First-principles data

h-BN (space group No. 194), (Vac_N–C_B) defect complex, at the measured lattice, charge -1, spin 1/2, about C1 symmetry, nucleus: B with 3 N at 1.46 to 1.56 Å, 3.03 Å from the atom with the most spin by DD-PBE0 on HSE06 geometries (remark: this charge is never the stable one) -> isotropic ¹¹B hyperfine coupling a -1.26 MHz, axial ¹¹B hyperfine coupling b (A∥ = a + 2b) 0.93 MHz, quadrupole coupling eQVzz/h of ¹¹B 3.24 MHz, net spin on the atom (in its Voronoi cell) 0.019 electrons